{"formula": "ordered GeS0.5Se0.5", "case": "two-dimensional structure, biaxially strained in plane by +2%", "xc": "LDA", "lowest optical phonon at the zone centre (negative if imaginary) [cm⁻¹]": 74.30}
{"formula": "hexagonal SiO2 (silica)", "sg": "No. 182", "case": "at 6 GPa", "xc": "MACE-MPA-0 (machine-learned potential)", "lowest optical phonon at the zone centre (negative if imaginary) [cm⁻¹]": -71.36}
{"formula": "dhcp silver", "xc": "PBEsol", "lowest optical phonon at the zone centre (negative if imaginary) [cm⁻¹]": 52.55}
{"formula": "Hg5S3Se2", "sg": "I-4m2", "xc": "PET-OMAD-S (machine-learned potential)", "lowest optical phonon at the zone centre (negative if imaginary) [cm⁻¹]": 11.89}
{"formula": "Co6CuAl", "sg": "P4/mmm", "xc": "MACE-MPA-0 (machine-learned potential)", "lowest optical phonon at the zone centre (negative if imaginary) [cm⁻¹]": 129.0}
{"formula": "rhombohedral GaAs (gallium arsenide)", "sg": "No. 166", "case": "at the lattice parameters of GaP", "xc": "GFN1-xTB (tight binding)", "lowest optical phonon at the zone centre (negative if imaginary) [cm⁻¹]": 22.38}
{"formula": "wurtzite boron arsenide", "sg": "No. 186", "case": "-2.4% (0001) biaxial strain", "xc": "PBEsol", "lowest optical phonon at the zone centre (negative if imaginary) [cm⁻¹]": 131.1, "mean electronic relative permittivity": 9.640}
{"formula": "C16 Zr2Rh", "case": "-1.5% (001) biaxial strain", "xc": "r2SCAN", "lowest optical phonon at the zone centre (negative if imaginary) [cm⁻¹]": 96.03}
{"formula": "HfZr4CN4", "sg": "Imm2", "xc": "PET-OMAD-S (machine-learned potential)", "lowest optical phonon at the zone centre (negative if imaginary) [cm⁻¹]": 112.1}
{"formula": "rhombohedral Bi2Te3 (bismuth telluride)", "sg": "No. 166", "case": "+0.8% (0001) biaxial strain", "xc": "GFN1-xTB (tight binding)", "lowest optical phonon at the zone centre (negative if imaginary) [cm⁻¹]": 45.23}
{"formula": "trigonal ordered Sn0.25Ge0.75", "sg": "No. 164", "case": "-0.8% (0001) biaxial strain", "xc": "GFN1-xTB (tight binding)", "lowest optical phonon at the zone centre (negative if imaginary) [cm⁻¹]": 28.23}
{"formula": "monoclinic In4BP3Sb2", "sg": "No. 8", "xc": "PET-OMat-S+D3(BJ) (machine-learned potential)", "lowest optical phonon at the zone centre (negative if imaginary) [cm⁻¹]": -96.86}